DFT results

## Na18MnV5Cl36 (space group P2)
hybrid DFT (HSE06) results
heat of formation: -1.79 eV/atom

## Ba3GaSb3 (space group Cmce)
r²SCAN+rVV10 results
bulk modulus K: 34 GPa